We ran HSE06 on the F_O–Ba_Hf center in baddeleyite-type HfO2 (on the O site with 3 Hf neighbours at a mean 2.08 Å, net spin 1 μB at charge -2 and 0 μB at charge -3) (remark: it has rearranged away from the named sites; one charge is never the lowest (negative U); the host also self-traps holes; such values missed their lab check) and found that its free-to-bound emission linewidth at 0 K (hole capture in charge state -3) is 0.49 eV.
When the C_O defect in HfZrO4 [Pc] (on the O site with 2 Hf + 2 Zr neighbours at a mean 2.19 Å, net spin 1 μB at charge -1 and 0 μB at charge -2) is calculated with HSE06 (remark: one charge is never the lowest (negative U); the host also self-traps holes; such values missed their lab check), the free-to-bound emission linewidth at 0 K (hole capture in charge state -2) is 0.49 eV.